Computed values

NaAg2ICl8 in P2/m was studied in r²SCAN+rVV10, where its mean Bader basin volume (Na) equals 10.1 Å³, its mean Bader basin volume (Ag) equals 17.6 Å³, its mean Bader basin volume (I) equals 26.6 Å³ and its mean Bader basin volume (Cl) equals 30.6 Å³. Within r²SCAN+rVV10, monoclinic sodium gallium amide (NaGa(NH2)4) in P21/c is found to have a mean Bader basin volume (Na) of 9.4 Å³, a mean Bader basin volume (Ga) of 10.3 Å³, a mean Bader basin volume (N) of 19.3 Å³ and a mean Bader basin volume (H) of 4.6 Å³. tetragonal ordered Mg0.5Zn0.5Sn in P4/mmm was studied in r²SCAN, where its mean Bader basin volume (Mg) equals 7.3 Å³, its mean Bader basin volume (Zn) equals 19.8 Å³ and its mean Bader basin volume (Sn) equals 30.8 Å³. Within r²SCAN, ZrRu2P2 in I4/mmm is found to have a mean Bader basin volume (Zr) of 13.8 Å³, a mean Bader basin volume (Ru) of 15.4 Å³ and a mean Bader basin volume (P) of 14.2 Å³. Ba5BiSbO2 in P4/mmm was studied in r²SCAN+rVV10, where its mean Bader basin volume (Ba) equals 28.8 Å³, its mean Bader basin volume (Bi) equals 60.1 Å³, its mean Bader basin volume (Sb) equals 59.2 Å³ and its mean Bader basin volume (O) equals 19.3 Å³. Within r²SCAN, orthorhombic Sc3MnB7 in Cmcm is found to have a mean Bader basin volume (Sc) of 9.7 Å³, a mean Bader basin volume (Mn) of 9.4 Å³ and a mean Bader basin volume (B) of 9.9 Å³. Within r²SCAN, monoclinic BiGaTi2S6 in P21/m is found to have a mean Bader basin volume (Bi) of 22.1 Å³, a mean Bader basin volume (Ga) of 12.6 Å³, a mean Bader basin volume (Ti) of 9.9 Å³ and a mean Bader basin volume (S) of 26.5 Å³. GdYV2O8 in I-4m2 was studied in r²SCAN, where its mean Bader basin volume (Gd) equals 13.8 Å³, its mean Bader basin volume (Y) equals 12.1 Å³, its mean Bader basin volume (V) equals 7.4 Å³ and its mean Bader basin volume (O) equals 15.2 Å³.